Computed values

[DFT (PBEsol)] FeZn2Al6 intermetallic (P31m, no. 157), Cd(Zn), 1/12 substitution: electronic density of states near the Fermi level (within about 0.4 eV) = 0.435 states/eV per atom